We ran r²SCANh on tetragonal AlLa$_{2}$KSe$_{5}$ in I4/mcm and found that its net spin moment is 0.00 Bohr magnetons per atom. When tetragonal AlNbSb in P4/nmm is calculated with r²SCAN, the net spin moment is 0.00 Bohr magnetons per atom. When orthorhombic Ti$_{4}$SiB$_{7}$ in Cmcm is calculated with GGA-PBEsol, the net spin moment is 0.00 Bohr magnetons per atom. When hexagonal V$_{3}$CaKO$_{9}$ in P$\bar{6}$c2 is calculated with r²SCAN, the net spin moment is 0.00 Bohr magnetons per atom. We ran r²SCAN+rVV10 on monoclinic Ga$_{2}$MgI$_{8}$ in C2/m and found that its net spin moment is 0.00 Bohr magnetons per atom. When tetragonal RuScBa$_{3}$AsO$_{4}$ in P4/nmm is calculated with GGA-PBEsol, the net spin moment is 0.00 Bohr magnetons per atom. When monoclinic AlBa$_{2}$LiO$_{4}$ in P2$_{1}$ is calculated with r²SCAN, the net spin moment is 0.00 Bohr magnetons per atom. When cubic PtCaSi in P2$_{1}$3 is calculated with r²SCAN, the net spin moment is 0.00 Bohr magnetons per atom. We ran rev-vdW-DF2 on BiReO5 in P-1 and found that its net spin moment is 0.00 Bohr magnetons per atom. We ran r²SCAN on TlSrVO5 in C2/c and found that its net spin moment is 0.00 Bohr magnetons per atom. We ran r²SCAN on Pt3Au2 in Cmcm and found that its net spin moment is 0.00 Bohr magnetons per atom. When Ag3Al5S9 in Cc is calculated with r²SCAN+rVV10, the net spin moment is 0.00 Bohr magnetons per atom. When Li3TlTiSe4 in Pnma is calculated with r²SCAN+rVV10, the net spin moment is 0.00 Bohr magnetons per atom. We ran r²SCAN on double perovskite MoNiBa$_{2}$O$_{6}$ and found that its net spin moment is 0.00 Bohr magnetons per atom. When orthorhombic VAsO$_{4}$ in Cmcm is calculated with HSE, the net spin moment is 0.00 Bohr magnetons per atom. We ran r²SCAN+rVV10 on La2CoSi in R3m and found that its net spin moment is 0.00 Bohr magnetons per atom. We ran r²SCAN on orthorhombic MnCuCs$_{2}$Se$_{2}$S$_{2}$ in Fdd2 (remark: the magnetic order is undecided) and found that its net spin moment is 0.25 Bohr magnetons per atom. When tetragonal GaCuO$_{2}$ in I$\bar{4}$2d is calculated with HSE06+D3, the net spin moment is 0.00 Bohr magnetons per atom. We ran r²SCAN on cubic ZrCaSb$_{2}$ in Fd$\bar{3}$m and found that its net spin moment is 0.00 Bohr magnetons per atom. When orthorhombic CsAsSeS$_{5}$ in Pmn2$_{1}$ is calculated with r²SCAN+rVV10, the net spin moment is 0.00 Bohr magnetons per atom. When cubic PtBiSe in P2$_{1}$3 is calculated with r²SCAN, the net spin moment is 0.00 Bohr magnetons per atom. We ran r²SCAN+D4 on trigonal GaSeBr in P3m1 and found that its net spin moment is 0.00 Bohr magnetons per atom. When HfSi in I4/mmm is calculated with r²SCAN, the net spin moment is 0.00 Bohr magnetons per atom. We ran r²SCAN+U on olivine NiMgSiO$_{4}$ and found that its net spin moment is 0.00 Bohr magnetons per atom. When orthorhombic BiLa$_{2}$O$_{2}$ in Cmme is calculated with r²SCAN, the net spin moment is 0.00 Bohr magnetons per atom. When monoclinic LiRbO in P2$_{1}$/m is calculated with HSE, the net spin moment is 0.00 Bohr magnetons per atom. We ran r²SCAN on Pt4ZnGa4Si3 in R3m and found that its net spin moment is 0.00 Bohr magnetons per atom. We ran r²SCAN on hexagonal Ti$_{2}$CN in P6$_{3}$/mmc and found that its net spin moment is 0.00 Bohr magnetons per atom. When InGa3S6 in Pc is calculated with r²SCAN+rVV10, the net spin moment is 0.00 Bohr magnetons per atom. We ran vdW-DF3-opt2 on hexagonal TaPb$_{2}$S$_{2}$ in P6$_{3}$/mmc and found that its net spin moment is 0.00 Bohr magnetons per atom. When CaLu2HfSe6 in C2/m is calculated with r²SCAN, the net spin moment is 0.00 Bohr magnetons per atom. When Sc2InGe2 in P4/mbm is calculated with r²SCAN, the net spin moment is 0.00 Bohr magnetons per atom.